DFT results

Task: estimate the DFT-PBEsol result for a kink in the close-packed A ledge with a square microfacet on the (111) surface plane of aluminum [Fm-3m] (non-reconstructed (15 13 23) vicinal model, 12.8 Å between kinks, 9.3 Å terraces).
Answer: kink relaxation energy (unrelaxed minus relaxed) 46 meV and number of missing neighbors within 3.41 Å per kink, in excess of those of the straight step 1

Q: What does DFT-PBEsol give for a step kink (step edge ∥ [1-11]) on the (110) surface of tungsten [Im-3m] (calculated on vicinal (17 14 -5) with 9.2 Å wide terraces and a kink–kink distance of 11.8 Å, no reconstruction)?
A: The kink relaxation energy (unrelaxed minus relaxed) is 205 meV and the number of missing neighbors within 3.28 Å per kink, in excess of those of the straight step is 1.33.